Al3P2As in P3m1; GFN1-xTB (tight binding); lowest optical phonon at the zone centre (negative if imaginary): 60.49 cm⁻¹